{"formula": "Ni₃Pd₃CoMn", "sg": "P4̄m2, No. 115", "case": "(001) plane strained biaxially by -0.5%", "xc": "PET-OMat-S (machine-learned potential)", "ΔE vs. the undeformed cell [meV atom⁻¹]": 0.440, "avg. in-plane stress (+ = tension) [GPa]": -1.105}
{"formula": "Ge₂SbGaTe₅", "sg": "P3m1, No. 156", "case": "(0001) plane strained biaxially by +3%, remaining dimensions unchanged", "xc": "LDA", "ΔE vs. the undeformed cell [meV atom⁻¹]": 16.12, "avg. in-plane stress (+ = tension) [GPa]": 3.007}
{"formula": "NiCo₂Ir", "sg": "Pmmm, No. 47", "case": "[010], [001] shear strain component = +3.6%", "xc": "MACE-MPA-0 (machine-learned potential)", "remark": "not the ground state", "ΔE vs. the undeformed cell [meV atom⁻¹]": 7.638, "shear stress [GPa]": 5.640}
{"formula": "ordered Mg₀.₅Zn₀.₅Se", "sg": "P3m1, No. 156", "case": "(0001) plane strained biaxially by -0.8%", "xc": "PBEsol+D3(BJ)", "ΔE vs. the undeformed cell [meV atom⁻¹]": 0.867, "avg. in-plane stress (+ = tension) [GPa]": -0.728}
{"formula": "W3Ag2", "sg": "Fmmm", "case": "+2.4% biaxial strain in the (100) plane", "xc": "EAM (force field)", "ΔE vs. the undeformed cell [meV atom⁻¹]": 15.71, "avg. in-plane stress (+ = tension) [GPa]": 6.013}
{"formula": "ordered WS₁.₇₅Se₀.₂₅", "sg": "Pm, No. 6", "case": "(001) plane strained biaxially by -2.4%, remaining dimensions unchanged", "xc": "PBE+D3(BJ)", "ΔE vs. the undeformed cell [meV atom⁻¹]": 20.32, "avg. in-plane stress (+ = tension) [GPa]": -7.881}
{"formula": "Zr3Cu", "sg": "Pm-3m", "case": "-1.5% uniaxial strain along [111]", "xc": "PET-OMat-S (machine-learned potential)", "ΔE vs. the undeformed cell [meV atom⁻¹]": 1.191, "σ (uniaxial, tension positive) [GPa]": -1.306}
{"formula": "SnTiSe₄", "case": "two-dimensional crystal, biaxial strain ε_∥ = -1%", "xc": "PET-OMat-S (machine-learned potential)", "ΔE vs. the undeformed cell [meV atom⁻¹]": 1.760, "mean in-plane 2D stress (positive = tensile) [N/m]": -0.712}
{"formula": "Fe9Co5Ni2", "sg": "P4/mmm", "case": "-3.6% uniaxial strain along [100]", "xc": "PET-OMat-S (machine-learned potential)", "ΔE vs. the undeformed cell [meV atom⁻¹]": 4.041, "σ (uniaxial, tension positive) [GPa]": -3.252}
{"formula": "MgSnCd₂O₄", "sg": "Pmm2, No. 25", "case": "(001) plane strained biaxially by +0.8%", "xc": "PET-MAD-S 1.6 (machine-learned potential)", "ΔE vs. the undeformed cell [meV atom⁻¹]": 0.746, "avg. in-plane stress (+ = tension) [GPa]": 0.934}
{"formula": "TiO₂ (titania)", "sg": "Fd3̄m, No. 227", "case": "(001) plane strained biaxially by +3%", "xc": "GGA-PBEsol", "ΔE vs. the undeformed cell [meV atom⁻¹]": 8.321, "avg. in-plane stress (+ = tension) [GPa]": 1.912}
{"formula": "TiSiO₄ (titanium orthosilicate)", "sg": "C2, No. 5", "case": "(010) plane strained biaxially by -1%", "xc": "rigid-ion Morse (force field)", "ΔE vs. the undeformed cell [meV atom⁻¹]": 0.574, "avg. in-plane stress (+ = tension) [GPa]": -0.657}
{"formula": "4H-ZnS", "sg": "P63mc", "case": "-0.8% biaxial strain in the (0001) plane", "xc": "Stillinger-Weber (force field)", "ΔE vs. the undeformed cell [meV atom⁻¹]": 0.893, "avg. in-plane stress (+ = tension) [GPa]": -0.951}
{"formula": "alpha-quartz silicon dioxide", "sg": "P3₁21, No. 152", "case": "+2% strain along the [0001] axis, no transverse cell relaxation", "xc": "GGA-PBE", "ΔE vs. the undeformed cell [meV atom⁻¹]": 1.606, "σ (uniaxial, tension positive) [GPa]": 1.933}
{"formula": "PtS₂ (platinum(IV) sulfide)", "sg": "P3̄m1, No. 164", "case": "+1.6% strain along the [11̄00] axis, no transverse cell relaxation", "xc": "PET-MAD-S 1.6+D3(BJ) (machine-learned potential)", "remark": "doubtful: it relaxed to a cell whose proportions differ from the given one's by over 8%", "ΔE vs. the undeformed cell [meV atom⁻¹]": 2.657, "σ (uniaxial, tension positive) [GPa]": 2.823}
{"formula": "Ti₄MgO₈", "sg": "R3̄m, No. 166", "case": "(0001) plane strained biaxially by +1%", "xc": "MACE-MPA-0 (machine-learned potential)", "ΔE vs. the undeformed cell [meV atom⁻¹]": 2.200, "avg. in-plane stress (+ = tension) [GPa]": 3.003}
{"formula": "SnCdTl₂Te₄", "sg": "I4̄2m, No. 121", "case": "under uniaxial strain of -1.5% in the [110] direction", "xc": "MACE-MPA-0 (machine-learned potential)", "ΔE vs. the undeformed cell [meV atom⁻¹]": 0.581, "σ (uniaxial, tension positive) [GPa]": -0.354}
{"formula": "tetragonal copper mercury iodide", "case": "(100) plane strained biaxially by -1.2%", "xc": "MACE-MPA-0 (machine-learned potential)", "ΔE vs. the undeformed cell [meV atom⁻¹]": 0.626, "avg. in-plane stress (+ = tension) [GPa]": -0.239}
{"formula": "Al₂Cu₅Ni", "sg": "R3̄m, No. 166", "case": "(112̄0) plane strained biaxially by -1%", "xc": "EAM (force field)", "ΔE vs. the undeformed cell [meV atom⁻¹]": 1.720, "avg. in-plane stress (+ = tension) [GPa]": -2.153}
{"formula": "IrRu₂HfO₈", "sg": "Pmmm, No. 47", "case": "(100) plane strained biaxially by +3%", "xc": "MACE-MPA-0 (machine-learned potential)", "ΔE vs. the undeformed cell [meV atom⁻¹]": 17.58, "avg. in-plane stress (+ = tension) [GPa]": 7.785}
{"formula": "tetragonal bismuth oxide iodide", "sg": "P4/nmm, No. 129", "case": "(001) plane strained biaxially by -0.8%", "xc": "r2SCAN+D3(BJ)", "ΔE vs. the undeformed cell [meV atom⁻¹]": 1.447, "avg. in-plane stress (+ = tension) [GPa]": -1.123}
{"formula": "Pb4SnS4Te", "sg": "R3m", "case": "+3% uniaxial strain along [010]", "xc": "GGA-PBEsol", "ΔE vs. the undeformed cell [meV atom⁻¹]": 4.404, "σ (uniaxial, tension positive) [GPa]": 1.763}
{"formula": "BiRuSc₂O₆", "sg": "R3, No. 146", "case": "(0001) plane strained biaxially by +1.5%, remaining dimensions unchanged", "xc": "MACE-MPA-0 (machine-learned potential)", "ΔE vs. the undeformed cell [meV atom⁻¹]": 5.505, "avg. in-plane stress (+ = tension) [GPa]": 4.416}
{"formula": "InAgAsCl", "sg": "P3m1, No. 156", "case": "(0001) plane strained biaxially by +2%, remaining dimensions unchanged", "xc": "LDA", "ΔE vs. the undeformed cell [meV atom⁻¹]": 7.478, "avg. in-plane stress (+ = tension) [GPa]": 2.156}